Within r²SCAN, ordered Hf0.25Zr0.75Ge (No. 8) is found to have a mean Zr–neighbor distance (7 nearest neighbors) of 2.831 angstrom and a mean Hf–neighbor distance (7 nearest neighbors) of 2.828 angstrom.
ordered Zr0.75Ti0.25Se2 (No. 8) was studied in GGA-PBEsol, where its mean Zr–neighbor distance (7 nearest neighbors) equals 2.738 angstrom and its mean Ti–neighbor distance (7 nearest neighbors) equals 2.659 angstrom.